First-principles data

compound & space group & functional & result \\
\hline
SbTaO$_{4}$ & #119 & SevenNet-0 (machine-learned potential) & lowest optical phonon at the zone centre (negative if imaginary) 40.09 cm⁻¹ \\
ordered Sn$_{0.125}$Si$_{0.875}$ & #215 & LDA & volume 21 Å³ per atom \\
ordered Mg$_{0.5}$Zn$_{0.5}$Te & #26 & PBE & static permittivity 10 \\
CdI2-type silicon(IV) sulfide & - & PBE+D3(BJ) & computed band gap 1.3 eV \\